First-principles data

HSE06 on r2SCAN geometries predicts that a Zn atom (bonded to 5 O; 3.88 Å from the defect) at an O vacancy (charge 0; the missing O was bonded to 1 In, 1 Ga and 2 Zn; nearest metals Ga at 1.5 Å, Zn at 1.8 Å, In at 2.3 Å, Zn at 2.6 Å and Ga at 3.4 Å) in melt-quenched amorphous InGaZnO4 (quench rate 270 K/ps) (remark: such values missed their lab check; a learned potential made the glass; the structure isn't a minimum in HSE06; includes a lasting rearrangement of the glass) has a ⁶⁷Zn quadrupole coupling constant (C_Q) of 18.1 MHz.